Calculated properties

crystal  symmetry  system  method  calculated direct gap E_g,dir [eV]  experiment
CsCl-type rubidium bromide  -  -  GW (G0W0@PBE)  6.617  RbBr (rocksalt, Fm-3m): band gap = 7.4 eV
AlBAs2  P-4m2  -1% biaxial strain in the (001) plane  PBEsol+SOC  0.476  -